DFT results

Compound	Method	Remark	Separated-electrode WF [eV]	W_sep (unrelaxed) [J/m²]
crystalline Ti3Zn on top of a-Al2O3	DFT-r2SCAN	a learned potential made the glass	3.949	3.447
crystalline NbAlN2 on top of a-Al2O3	DFT-r2SCAN	a learned potential made the glass	3.823	2.968
NiW on top of a-ZrO2	DFT-r2SCAN	a learned potential made the glass	4.401	2.706
crystalline IrNb on amorphous ZrO2 with 7 O/nm² between them	DFT-r2SCAN	a learned potential made the glass	5.168	3.765
crystalline Zn3Ni on top of a-HfO2, with 2 interfacial O atoms per nm²	DFT-r2SCAN	a learned potential made the glass	4.832	2.173
Ni3Be on amorphous HfO2	DFT-r2SCAN	a learned potential made the glass	4.384	2.480
Ni3Zr on top of a-Al2O3	DFT-r2SCAN	a learned potential made the glass	3.648	2.112
Mo3Os on top of a-Al2O3	DFT-r2SCAN	a learned potential made the glass	4.045	2.273